DFT results

Calculations on the reaction MoCp(CO)2(NO)* + H* → Mo(CO)2(NO)* + CpH* on Mo(110) precovered with 4.6 H per nm² (in-plane cell area 1.75 nm²) with r²SCAN+rVV10//rev-vdW-DF2 (remark: the same calculation in rev-vdW-DF2 missed its lab check on clean surfaces' barriers; the barrier may be too high, as the path starts above the reactants' lowest state; the path may rise further; only an estimate, as no saddle converged; further bonds break past the saddle) yield an activation energy Ea (reference: reactants adsorbed separately) of 3.74 eV.
Calculations on the reaction of adsorbed H2 with adsorbed F to form adsorbed HF and adsorbed H on ruthenium (0001) with rev-vdW-DF2 (remark: this method missed its lab check) yield an activation energy Ea (reference: reactants adsorbed separately) of 0.42 eV.